Simulation summary

AM05 predicts that the point defect Ti_Bi (3-fold site) in pilsenite (Bi₄Te₃) (substituted fraction x = 1/16) (remark: doubtful: the moment doesn't fit the electron count, so bands are partly filled on this k-mesh) has a M_tot per cell of 0.784 μ_B and a largest local magnetic moment (spin contribution) of 0.558 μ_B.
GGA-PBEsol predicts that Ta₄Rh₅ [I4/mmm] has a formation energy of -0.5 eV atom⁻¹.
HSEsol predicts that the (1 1 0) RuPdGa₂ surface [Fm-3m] (6.4 Å thick layer) (remark: doubtful: it includes the strain energy of another functional's geometry) has a specific surface energy of 1.6 J m-2.
GGA-PBEsol gives InFeIr2O7 [Imma] (remark: not the ground state) an average volume per atom of 11 A^3/atom.
LDA predicts that MgCu2SnTe4 [P-42m] (remark: doubtful: it includes the strain energy of another functional's geometry) has a formation energy of -0.1 eV atom⁻¹.
r²SCAN gives the point defect Nb_Zr⁰ in Zr₂NbSi₂ [P4/mbm] (30 atoms per supercell, pure elements as reference) an energy of formation of 0.5 eV.
PET-OMat-S (machine-learned potential) gives the (1 1 0) MgGa₂ surface [I4/mmm] (4.3 Å thick layer) a specific surface energy of 0.5 J m-2.
GGA-PBEsol gives the point defect Co_Al (site 2 of 2) in Sc₃In₃Al₂N₈ [P3m1] (substituted fraction x = 1/4) an energy of substitution of 4.6 eV.
r2SCAN+D3(BJ)-ATM gives the point defect P_As⁰ (site 1 of 2) in In₈PAs₆Sb [Fmm2] (32 atoms per supercell, pure elements as reference) (remark: doubtful: it includes the strain energy of another functional's geometry) an energy of formation of 0.1 eV.
PBEsol+DMFT predicts that the point defect Ga_Fe in cubic BaFeO₃ [Pm-3m] (substituted fraction x = 1/7) has a largest lasting magnetic moment of any d shell in the paramagnetic regime of 3.671 μ_B and a largest instantaneous d-shell magnetic moment of 3.834 μ_B.
GGA-PBEsol gives Hg₂GeSiP₄ [I-4] a conduction-band effective mass of 0.06 m_0.
SCAN+rVV10 gives the (1 1 0) TiAu₃Zn₂ surface [P4/mmm] (10.8 Å thick layer) a work function of 4.7 eV.
SOGGA predicts that Pd₂Cu₂Ag₃ [Cm] has an average volume per atom of 14 A^3/atom.
LDA predicts that the point defect F_O in Ba₂SrRuO₆ [R-3] (substituted fraction x = 1/18) (remark: not the ground state; doubtful: it includes the strain energy of another functional's geometry) has an energy of substitution of -2.0 eV.
SevenNet-l3i5+D3(BJ) (machine-learned potential) gives Ca2ScBiO6 [P21/c] a formation energy of -2.6 eV atom⁻¹.
HSE gives GeSi₂O₆ [C2/c] a formation energy of -2.5 eV atom⁻¹.
r²SCAN gives W7Co6 [R-3m] an average volume per atom of 13 A^3/atom.
MACE-MPA-0+D3(BJ) (machine-learned potential) gives LaYTa₂O₈ [C2] an average volume per atom of 13 A^3/atom.
GGA-PBEsol predicts that Sb substituting for S (next to 1 Cu and 3 Ti) in Cu2Ti3CrS8 [R-3m] (1 in 16) (remark: not the ground state; doubtful) has a degree of spin polarisation around E_F of 0.98 % and a M_tot per cell of 5.671 μ_B.
PBEsol+SOC predicts that NaCl-type PuP has a magnetic moment of 2.2 μ_B/atom. In the lab, it shows a saturation moment per atom of 0.385 μB (NaCl type, extrapolated to 0 K).
HSE predicts that the (1 1 0) Co₂Pt₂Cu surface [Imm2] (4.3 Å thick layer) (remark: doubtful: it includes the strain energy of another functional's geometry) has a specific surface energy of 1.4 J m-2.
LDA gives Ag₂SnTe₃ [Fdd2] (remark: doubtful: it includes the strain energy of another functional's geometry) a formation energy of 0.0 eV atom⁻¹.
r²SCAN gives the point defect V_Pd⁰ (next to 2 Al, 6 Au and 5 Pd) in Pd₆Au₅Al [Immm] (24 atoms per supercell, pure elements as reference) an energy of formation of 1.2 eV.
r2SCAN-L gives the point defect Pᵢ⁰ in Ga₃P₂As [Pmn2₁] (supercell size: 24 atoms) a calculated largest energy gap near the Fermi level of 0.511 eV and a calculated energy gap between occupied and unoccupied states of 0.000 eV.